PrCoGa2 [Cmmm] was studied in r2SCAN (remark: 4f moments left out), where its net magnetization equals 0.0 Bohr magnetons per atom. MgBeSi2 [P42/nmc] was studied in r2SCAN, where its net magnetization equals 0.0 Bohr magnetons per atom. Nb2FeCo [C2/m] was studied in r2SCAN, where its net magnetization equals 0.3 Bohr magnetons per atom. Within r²SCAN+rVV10, GeV2Se5 [R-3m] (remark: the magnetic order is undecided) is found to have a net magnetization of 0.5 Bohr magnetons per atom. Within r²SCAN+rVV10, CuAsTeSe [P3m1] is found to have a net magnetization of 0.0 Bohr magnetons per atom. Within r²SCAN+rVV10, Cu2RuS3 [Pca21] is found to have a net magnetization of 0.0 Bohr magnetons per atom. CaHfGe2 [R-3m] was studied in r2SCAN, where its net magnetization equals 0.0 Bohr magnetons per atom. Pd5Te3 [Cmcm] was studied in r²SCAN+rVV10, where its net magnetization equals 0.0 Bohr magnetons per atom. LaZrO2 [P21212] was studied in r2SCAN, where its net magnetization equals 0.0 Bohr magnetons per atom. Within r2SCAN, Sc2MoN4 [P21212] is found to have a net magnetization of 0.0 Bohr magnetons per atom. Heusler Cu2TiAl was studied in r2SCAN, where its net magnetization equals 0.0 Bohr magnetons per atom. Al2GeSb2 [Pmn21] was studied in r²SCAN+rVV10, where its net magnetization equals 0.0 Bohr magnetons per atom. Within r2SCAN, Bi2ZrO6 [P312] is found to have a net magnetization of 0.0 Bohr magnetons per atom. FeB7 [Imm2] was studied in r2SCAN, where its net magnetization equals 0.0 Bohr magnetons per atom. Zr2WO7 [C2/m] was studied in r²SCAN+rVV10, where its net magnetization equals 0.0 Bohr magnetons per atom. Within r²SCAN+rVV10, Cu2Hg2SnSe5 [P4/mmm] is found to have a net magnetization of 0.0 Bohr magnetons per atom. InSbSe3 [R3m] was studied in r²SCAN+rVV10, where its net magnetization equals 0.0 Bohr magnetons per atom. Within r²SCAN+rVV10, Rb2LiSc3S6 [P-3m1] is found to have a net magnetization of 0.0 Bohr magnetons per atom. Within r²SCAN+U, ZnFe3(P2O7)2 [P21/c] (remark: the magnetic order is undecided) is found to have a net magnetization of 0.2 Bohr magnetons per atom. BaZnTi2N4 [Pmma] was studied in r2SCAN, where its net magnetization equals 0.0 Bohr magnetons per atom. O3-NaVO2 was studied in r²SCAN+U (remark: the magnetic order is undecided), where its net magnetization equals 0.0 Bohr magnetons per atom. Zn11Sn3Ge4Sb2Te10 [P3m1] was studied in r²SCAN+rVV10, where its net magnetization equals 0.0 Bohr magnetons per atom. Within r²SCAN+rVV10, Al3SbO6 [P-31m] is found to have a net magnetization of 0.0 Bohr magnetons per atom. Within r²SCAN+rVV10, TiP3N6 [P21/c] (remark: the magnetic order is undecided) is found to have a net magnetization of 0.1 Bohr magnetons per atom. PbGeTe2 [R3m] was studied in r²SCAN+rVV10, where its net magnetization equals 0.0 Bohr magnetons per atom. Al2MoO5 [C2/c] was studied in r2SCAN (remark: the magnetic order is undecided), where its net magnetization equals 0.0 Bohr magnetons per atom. Cu6AsP2 [P-3m1] was studied in r²SCAN+rVV10, where its net magnetization equals 0.0 Bohr magnetons per atom. V3Si2O8 [C2] was studied in r²SCAN+U, where its net magnetization equals 0.0 Bohr magnetons per atom. Within r2SCAN, TaMo2C2 [Cmc21] is found to have a net magnetization of 0.0 Bohr magnetons per atom. Mn3Al9Si [P63/mmc] was studied in r2SCAN, where its net magnetization equals 0.4 Bohr magnetons per atom. Within r2SCAN, U2ReIr3 [P63/mmc] is found to have a net magnetization of 0.7 Bohr magnetons per atom. Li5Cu14Au4As2Cl3 [P4/mmm] was studied in r2SCAN, where its net magnetization equals 0.0 Bohr magnetons per atom.